| compound | symmetry | theory | remark | energy relative to the composition-weighted average of ZnHgSSe and ZnHgSTe in their P3m1 forms [meV atom⁻¹] |
|---|---|---|---|---|
| Hg₂Zn₂S₂TeSe | Pm, No. 6 | HSE06 hybrid DFT | doubtful: it includes the strain energy of another functional's geometry | 2.071 |